Within r²SCAN, Si9O17 [Immm] is found to have a net magnetization of 0.00 Bohr magnetons per atom. Within r²SCAN, VRb3Se4 [I-43m] is found to have a net magnetization of 0.00 Bohr magnetons per atom. CuSbTe [Pnma] was studied in r²SCAN, where its net magnetization equals 0.00 Bohr magnetons per atom. Within r²SCAN, Ga2CrS4 [I-4] is found to have a net magnetization of 0.00 Bohr magnetons per atom. yttrium oxytungstate [C2/c] was studied in r²SCAN, where its net magnetization equals 0.00 Bohr magnetons per atom. CALGO [I4mm] was studied in r²SCAN, where its net magnetization equals 0.00 Bohr magnetons per atom. Within r²SCAN, C40 titanium disilicide is found to have a net magnetization of 0.00 Bohr magnetons per atom. Within r²SCAN, Hf6ScLu7N14 [P1] is found to have a net magnetization of 0.00 Bohr magnetons per atom. Within r2SCAN+rVV10, Hg3Se2S [Cc] is found to have a net magnetization of 0.00 Bohr magnetons per atom. La4Ge2N [I4/mmm] was studied in r²SCAN, where its net magnetization equals 0.00 Bohr magnetons per atom. CuPt2Pd4Co [P4/mmm] was studied in r²SCAN (remark: the magnetic order is undecided), where its net magnetization equals 0.45 Bohr magnetons per atom. TaZrLaO6 [Pna2_1] was studied in r²SCAN, where its net magnetization equals 0.00 Bohr magnetons per atom. Pd16Ta5Ti7 [P4/mmm] was studied in r²SCAN, where its net magnetization equals 0.00 Bohr magnetons per atom. Within r²SCAN, Pd10Mn9Ge8 [Cm] is found to have a net magnetization of 0.94 Bohr magnetons per atom. Within r²SCAN, Ta8SiBSb4H2 [I422] is found to have a net magnetization of 0.00 Bohr magnetons per atom. Within r²SCAN, Bi2SnNi3 [P6_3/mmc] is found to have a net magnetization of 0.00 Bohr magnetons per atom. Within r2SCAN+rVV10, GaZn2Li4SbS8 [C2] is found to have a net magnetization of 0.00 Bohr magnetons per atom. Within r2SCAN+rVV10, Zn3Se2S [Cmc2_1] is found to have a net magnetization of 0.00 Bohr magnetons per atom. Within r²SCAN, NbHfO4 [P2_1/c] (remark: the magnetic order is undecided) is found to have a net magnetization of 0.00 Bohr magnetons per atom. Within r2SCAN+D4, Bi4Sb2Te3 [P-3m1] is found to have a net magnetization of 0.00 Bohr magnetons per atom. ferberite (iron tungstate) was studied in r²SCAN, where its net magnetization equals 0.00 Bohr magnetons per atom. Within r²SCAN, TaSnGaBa2ON2 [P4/nmm] is found to have a net magnetization of 0.00 Bohr magnetons per atom. HgAg2GeTe2S2 [C2] was studied in r2SCAN+rVV10, where its net magnetization equals 0.00 Bohr magnetons per atom. Within r²SCAN, BaPbBi4NiTiSi12O36 [P3] is found to have a net magnetization of 0.00 Bohr magnetons per atom.